Simulation summary

compound & space group & case & theory & result \\
\hline
Cu₃AlS₄ & I4̄2m & - & HISS & volume 17.9 Å³ per atom \\
MgZn₃S₂Te₂ & C2 & - & DFT (r2SCAN) & static permittivity 9.3 \\
Cs2CrF5 & P4/mmm & - & MACE-MPA-0+D3(BJ) (machine-learned potential) & shear modulus (Hill average) 10.53 GPa; Young's modulus (Hill average) 27.23 GPa; highest zone-centre vibration of the computed cell 502.4 cm⁻¹; Poisson's ratio (Hill average) 0.293; longitudinal speed of sound in a polycrystal 3.104 km/s; transverse speed of sound in a polycrystal 1.680 km/s \\
Ba₂CuAu & P6₃/mmc & -0.75% [11̄00] uniaxial strain & DFT (r2SCAN) & lowest optical phonon at the zone centre (negative if imaginary) 10.43 cm⁻¹ \\